DFT results

- clean (10-10) surface of AlN, surface Al atom (bonded to 3 N, and to N of the adsorbate; level with the adsorbate-free surface's top heavy atom) beside intact adsorbed Hf(NMe2)4, coverage 0.59 per nm²: r²SCAN on r²SCAN+rVV10 geometries (remark: partly dissociated, with a bond stretched by over 18%) Q_Bader of Al (ground state) 2.40 e, final-state Bader charge of Al, including the core-hole charge 2.66 e
- rhombohedral perovskite LaAlO3, V_O–V_O center, charge +2: r2SCAN meta-GGA (remark: the vacancy's electrons may be shared out unevenly) net Bader charge of one aluminum atom located 1.4 Å from the centre of the defect 1.48 e, average Bader charge of 2 O atoms 2.3 Å from the defect center -1.59 e, net Bader charge of one lanthanum atom located 2.3 Å from the centre of the defect 2.04 e, average Bader charge of 2 O atoms 3.0 Å from the defect center -1.58 e, net Bader charge of one aluminum atom located 3.0 Å from the centre of the defect 2.45 e, net Bader charge of one oxygen atom located 3.1 Å from the centre of the defect -1.58 e